DFT-PBEsol predicts that AlGa2P2Sb [Cm, monoclinic] has a lowest ω_opt(Γ) (< 0 if imaginary) of 69.68 cm-1.